Computed values

| compound | case | theory | largest atomic spin magnetic moment [Bohr magnetons] |
|---|---|---|---|
| manganese silver aluminum sulfide Mn₂Ag₂AlS₆ | (010)-oriented film, slab thickness of about 10 Å, indexed in the ordered cell, S atoms nearest the surface replaced with Te | HSE06 | 3.453 |